Simulation summary

r²SCAN run on hexagonal TbAgSn (P63mc, no. 186) finished: TCR at 300 K = 0.35 % per K, specific electrical resistance at 77 K = 6.3 uOhm cm, lowest 8 nm nanowire resistivity among the three axes at 300 K = 87 uOhm cm, current-weighted electron mean free path at 300 K = 29 nm, Drude relaxation time at 300 K = 44 fs, electronic contribution to the thermal conductivity at 300 K (Wiedemann–Franz law) = 23 W/(m K)
r2SCAN+SOC run on CoPSe (P21/c), holes (remark: The undoped crystal's own electrons and holes change the coefficient by 10 μV/K or more up to 10¹⁹ per cm³ at 600 K and up to 10²⁰ at 900 K, and the second set's often at heavier doping and lower temperature too. Those values hang on the gap, and on giving electrons and holes the same relaxation time. r2SCAN usually makes a gap too narrow. HSE06 gives these bands a gap of 0.92 eV) finished: S at carrier concentration 1e+18 cm⁻³ and T = 300 K = 430 μV K⁻¹, S at carrier concentration 1e+19 cm⁻³ and T = 300 K = 245 μV K⁻¹, S at carrier concentration 1e+20 cm⁻³ and T = 300 K = 88 μV K⁻¹, S at carrier concentration 1e+21 cm⁻³ and T = 300 K = 19 μV K⁻¹